DFT results

B in an interstitial site at the Al3Sc(111)–Ti(0001) coincidence boundary, Γ = 1/0.87 atoms/nm², 1:4 interface supercell, twisted by 0°, Ti lattice strained -1.6% and -1.6% / RPBE (remark: the same calculation in r2SCAN missed its lab check; an idealized interface, with no sites tried inside the Ti; a lower, rearranged form isn't counted; the conductor would break within itself first) / free-surface minus interface segregation energy per solute atom (Rice-Wang, negative = embrittling), with the solute on the Al3Sc fracture surface 0.36 eV
B at an interstitial site of the Σ5 (210)[001] symmetrical tilt boundary in CsCl-structured NiAl, areal solute density 1/0.73 nm⁻² / RPBE (remark: not checked against measurements) / solute-induced change in the work of separation per solute atom in the Rice-Wang model, lowest-energy site on either fracture surface (negative = embrittling) -0.08 eV
B-doped Σ9 (114)[1-10] symmetric tilt grain boundary in bcc W, areal solute density 1/0.85 nm⁻² / PBEsol (remark: only its sign in r2SCAN was checked against measurements) / solute-induced change in the work of separation per solute atom in the Rice-Wang model, solute staying where cleavage leaves it (negative = embrittling) 0.58 eV
P substituting for Al at the Σ3 (112)[1-10] symmetric tilt grain boundary in CsCl-type RhAl, one solute atom per 0.87 nm² / PBEsol (remark: not checked against measurements) / solute-induced change in the work of separation per solute atom in the Rice-Wang model, lowest-energy site on either fracture surface (negative = embrittling) -1.51 eV
P substituting for Al at the coincidence interface of Al-terminated θ-CuAl2(001) with two sheets of graphene, one solute per 1.08 nm² of interface, 3:20 surface-cell match, rotation angle 15°, graphene under 3.5% and -0.4% in-plane strain / r2SCAN+rVV10 (remark: the same calculation in r2SCAN missed its lab check; an idealized interface, with no sites tried inside the graphene) / free-surface minus interface segregation energy per solute atom (Rice-Wang, negative = embrittling), with the solute on the CuAl2 fracture surface 0.03 eV / solute-induced change in the work of separation per unit area, with the solute left on the CuAl2 fracture surface 0.00 J/m^2
Zr impurity at the bcc Mo Σ7 (321)[-111] symmetric tilt GB, areal solute density 1/0.93 nm⁻² / RPBE (remark: only its sign in r2SCAN was checked against measurements) / solute-induced change in the work of separation per solute atom in the Rice-Wang model, solute staying where cleavage leaves it (negative = embrittling) 0.04 eV
S_Si at the Σ3 (112)[1-10] STGB in fluorite-structured CoSi2, areal solute density 1/1.04 nm⁻² / PBEsol (remark: not checked against measurements; the fracture surfaces are metastable) / solute-induced change in the work of separation per solute atom in the Rice-Wang model, lowest-energy site on either fracture surface (negative = embrittling) -1.44 eV
N at an interstitial site of the Σ5 (310)[001] symmetrical tilt boundary in CsCl-structured IrAl, areal solute density 1/0.85 nm⁻² / RPBE (remark: not checked against measurements) / solute-induced change in the work of separation per solute atom in the Rice-Wang model, lowest-energy site on either fracture surface (negative = embrittling) -0.64 eV
N at the Ir Σ3 (112)[1-10] symmetric tilt GB (fcc), areal solute density 1/0.72 nm⁻² / RPBE (remark: only its sign in r2SCAN was checked against measurements) / solute-induced change in the work of separation per solute atom in the Rice-Wang model, lowest-energy site on either fracture surface (negative = embrittling) -2.88 eV
O interstitial at the (131) twin boundary of C54-type TiSi2, 0.73 nm² of boundary area per solute atom, cell axes in order of increasing length a, b, c / RPBE (remark: not checked against measurements) / solute-induced change in the work of separation per solute atom in the Rice-Wang model, lowest-energy site on either fracture surface (negative = embrittling) -2.23 eV
interstitial hydrogen at the commensurate interface between Ru(0001) and silicon-terminated CoSi2(111), Γ = 1/0.86 atoms/nm², 7:13 interface supercell, twisted by 5.2°, Ru lattice strained 2% and 2% / PBEsol (remark: the same calculation in r2SCAN missed its lab check; an idealized interface, with no sites tried inside the Ru; the conductor would break within itself first) / Rice-Wang change in work of separation per solute atom, solute on the Ru fracture surface (negative if embrittling) -0.63 eV
S substituting for Si at the metastable form of the coincidence interface of Si-terminated NiSi2(111) with O-terminated α-quartz SiO2(0001), A = 0.88 nm² per solute, coincidence lattice of 7:4 surface meshes, azimuthal rotation 19.1°, SiO2 strained by 2.4% and 2.4% / r2SCAN (remark: this method missed its lab check; an idealized interface, with no sites tried inside the SiO2; the partner has distorted; the clean interface may be only metastable; the two sides sheared, so it depends on the coverage; the fracture surfaces are metastable; the conductor would break within itself first; the bare oxygen-rich face may have a lower form) / free-surface minus interface segregation energy per solute atom (Rice-Wang, negative = embrittling), with the solute on the NiSi2 fracture surface -1.79 eV / solute-induced change in the work of separation per unit area, with the solute left on the NiSi2 fracture surface -0.33 J/m^2